DFT results

At the r²SCAN level, tetragonal Ag2 Mg3 P2 Te1 (P4/mmm, no. 123) shows a density of states within about 0.2 eV of the Fermi energy of 0.404 states/eV per atom.
According to HSE06, rhombohedral Ba3 O9 Sc4 (R3, no. 146) (constrained to the Sr3Sc4O9 lattice) has a calculated band-gap energy of 5.12 eV.
According to PBEsol, tetragonal As2 Cr2 O5 Sc2 Sr3 (I4/mmm, no. 139) (constrained to the Ba3Sc2Cr2As2O5 lattice) has a density of states within about 0.4 eV of the Fermi energy of 0.286 states/eV per atom and a largest atomic spin magnetic moment of 2.688 Bohr magnetons.
According to r²SCAN, tetragonal ordered Sn0.625Ge0.375O (P4mm, no. 99) has a hole effective mass (harmonic mean over directions) of 2.940 m0.
At the r²SCAN+D3(BJ) level, VBr3 (C2/m) (spins alternating (100) planes) shows a density of 4.378 g/cm3. As measured, VBr3 (R-3) has a density of 4.2 g/cm³ (293 K, pyknometry).
At the PET-MAD-S 1.6+D3(BJ) (machine-learned potential) level, orthorhombic ordered MgSe0.25S0.25Te0.5 (Aem2, no. 39) shows a lowest optical-branch frequency at the BZ center (negative for an imaginary mode) of 44.30 cm-1.
According to PET-OMat-S (machine-learned potential), orthorhombic Pb4 Se2 Sn1 Te3 (Imm2, no. 44) (biaxially strained by +3% in the (010) plane) has a cell volume per atom of 34.6 A^3/atom.
At the HSE12s level, triclinic S (P-1, no. 2) (under 0.5 GPa pressure) shows a calculated smallest valence-to-conduction band gap at the same k-point of 3.287 eV.